Calculated properties

Task: estimate the r2SCAN result for a (110)-oriented surface of tetragonal CdSnSb2 (space group I-42d, no. 122) (thickness t = 13.8 Å).
Answer: ionization energy 4.78 eV

Q: What does r²SCAN+rVV10 give for a neutral Ni vacancy in tetragonal SrNi2Si2 (space group I4/mmm, no. 139) (supercell size: 25 atoms)?
A: The density of states within about 0.4 eV of the Fermi level is 0.542 states/eV per atom.

Q: What does PBEsol give for a neutral Sc vacancy in tetragonal Sc2HfIn3 (space group P4/mmm, no. 123) (supercell size: 24 atoms)?
A: The density of states within about 0.4 eV of the Fermi level is 0.758 states/eV per atom.

Q: What does HSEsol give for a (100)-oriented surface of tetragonal CaCoMnGe2 (space group I-4m2, no. 119) (thickness t = 5.9 Å)?
A: The magnetic moment is 1.02 μB per atom.

Task: estimate the rMS-RPBEl result for an In atom occupying a Zn lattice site in monoclinic ZnAl3 (space group C2/m, no. 12) (1/9 substitution).
Answer: density of states within about 0.4 eV of the Fermi level 0.363 states/eV per atom

Task: estimate the PBEsol+D3(BJ) result for In2Al2SSe3 (space group Pm).
Answer: formation energy -0.61 eV per atom

Task: estimate the PBEsol+DMFT result for a (100)-oriented surface of tetragonal HfMn4As2 (space group P4_2/mnm, no. 136) (thickness t = 10.4 Å).
Answer: largest lasting moment of a d shell in the paramagnet 3.549 μB and largest instantaneous moment of a d shell 3.707 μB

Task: estimate the r²SCAN+SOC result for orthorhombic Nb3WMo8 (space group Immm, no. 71).
Answer: computed band gap 0.00 eV